r2SCAN predicts that Zr5N4 (I4/m) has an average volume per atom of 13.5 Å3/atom.

r2SCAN gives Gd2LuNi9 (R3m) an average volume per atom of 14.0 Å3/atom.